Computed values

According to r2SCAN, tetragonal Hf2CoPdCu2Al2 (P-4m2) has an electric field gradient (EFG) Vzz at aluminum nuclei of -0.31 ×10²¹ V/m², an EFG asymmetry parameter η at the Al site of 0.30, a modulus of the aluminum nuclear quadrupole coupling e²Qq/h of 1.11 MHz and a highest NQR transition frequency for Al of 0.327 MHz. At the r2SCAN level, tetragonal GdLuCu2O2Te2 (P4mm) shows an electric field gradient (EFG) Vzz at gadolinium nuclei of 13.7 ×10²¹ V/m², an EFG asymmetry parameter η at the Gd site of 0.00, a modulus of the gadolinium nuclear quadrupole coupling e²Qq/h of 422 MHz, a highest NQR transition frequency for Gd of 211 MHz, an electric field gradient (EFG) Vzz at lutetium nuclei of 25.4 ×10²¹ V/m² and an EFG asymmetry parameter η at the Lu site of 0.00. According to r2SCAN+U+rVV10, AgMnF4·4H2O (P21/m) has an electric field gradient (EFG) Vzz at silver nuclei of 10.7 ×10²¹ V/m², an EFG asymmetry parameter η at the Ag site of 0.40, an electric field gradient (EFG) Vzz at manganese nuclei of 10.2 ×10²¹ V/m², an EFG asymmetry parameter η at the Mn site of 0.11, a modulus of the manganese nuclear quadrupole coupling e²Qq/h of 81.0 MHz and a highest NQR transition frequency for Mn of 24.3 MHz. At the r2SCAN level, hexagonal Zr4AlPN2 (P-6m2) shows an electric field gradient (EFG) Vzz at aluminum nuclei of -5.21 ×10²¹ V/m², an EFG asymmetry parameter η at the Al site of 0.00, a modulus of the aluminum nuclear quadrupole coupling e²Qq/h of 18.5 MHz, a highest NQR transition frequency for Al of 5.54 MHz, an electric field gradient (EFG) Vzz at phosphorus nuclei of -0.16 ×10²¹ V/m² and an EFG asymmetry parameter η at the P site of 0.00. At the r2SCAN level, orthorhombic ScCu3 (Pmmn) shows an electric field gradient (EFG) Vzz at scandium nuclei of 1.03 ×10²¹ V/m², an EFG asymmetry parameter η at the Sc site of 0.34, a modulus of the scandium nuclear quadrupole coupling e²Qq/h of 5.49 MHz and a highest NQR transition frequency for Sc of 1.16 MHz. At the r2SCAN level, monoclinic NaFeN (P2_1/c) shows an electric field gradient (EFG) Vzz at sodium nuclei of -1.08 ×10²¹ V/m², an EFG asymmetry parameter η at the Na site of 0.56, a modulus of the sodium nuclear quadrupole coupling e²Qq/h of 2.73 MHz, a highest NQR transition frequency for Na of 1.43 MHz, an electric field gradient (EFG) Vzz at iron nuclei of 8.10 ×10²¹ V/m² and an EFG asymmetry parameter η at the Fe site of 0.90. At the r2SCAN level, orthorhombic MgPd5Au6 (Cmmm) shows an electric field gradient (EFG) Vzz at magnesium nuclei of 0.28 ×10²¹ V/m², an EFG asymmetry parameter η at the Mg site of 0.69, a modulus of the magnesium nuclear quadrupole coupling e²Qq/h of 1.33 MHz and a highest NQR transition frequency for Mg of 0.369 MHz. At the r2SCAN+rVV10 level, monoclinic FrPdPo (C2/m) shows an electric field gradient (EFG) Vzz at francium nuclei of -16.6 ×10²¹ V/m², an EFG asymmetry parameter η at the Fr site of 0.25, an electric field gradient (EFG) Vzz at palladium nuclei of 4.25 ×10²¹ V/m², an EFG asymmetry parameter η at the Pd site of 0.83, a modulus of the palladium nuclear quadrupole coupling e²Qq/h of 67.9 MHz and a highest NQR transition frequency for Pd of 18.5 MHz. According to r2SCAN, monoclinic K2TiO2Se (C2/c) has an electric field gradient (EFG) Vzz at potassium nuclei of 1.10 ×10²¹ V/m², an EFG asymmetry parameter η at the K site of 0.81, a modulus of the potassium nuclear quadrupole coupling e²Qq/h of 1.61 MHz, a highest NQR transition frequency for K of 0.887 MHz, an electric field gradient (EFG) Vzz at titanium nuclei of 6.05 ×10²¹ V/m² and an EFG asymmetry parameter η at the Ti site of 0.71. At the r2SCAN level, tetragonal Zr5Co2Rh (I4/mcm) shows an electric field gradient (EFG) Vzz at cobalt nuclei of 4.90 ×10²¹ V/m², an EFG asymmetry parameter η at the Co site of 0.03, a modulus of the cobalt nuclear quadrupole coupling e²Qq/h of 49.8 MHz, a highest NQR transition frequency for Co of 10.7 MHz, an electric field gradient (EFG) Vzz at rhodium nuclei of -2.92 ×10²¹ V/m² and an EFG asymmetry parameter η at the Rh site of 0.00. At the r2SCAN+U level, NiCoTeO6 (P42nm) shows an electric field gradient (EFG) Vzz at nickel nuclei of 0.48 ×10²¹ V/m², an EFG asymmetry parameter η at the Ni site of 0.49, a modulus of the nickel nuclear quadrupole coupling e²Qq/h of 1.86 MHz, a highest NQR transition frequency for Ni of 0.969 MHz, an electric field gradient (EFG) Vzz at cobalt nuclei of -13.0 ×10²¹ V/m² and an EFG asymmetry parameter η at the Co site of 0.25. At the r2SCAN level, orthorhombic VCrC (P2_12_12) shows an electric field gradient (EFG) Vzz at vanadium nuclei of -4.95 ×10²¹ V/m², an EFG asymmetry parameter η at the V site of 0.67, a modulus of the vanadium nuclear quadrupole coupling e²Qq/h of 6.22 MHz, a highest NQR transition frequency for V of 1.27 MHz, an electric field gradient (EFG) Vzz at chromium nuclei of -3.72 ×10²¹ V/m² and an EFG asymmetry parameter η at the Cr site of 0.59.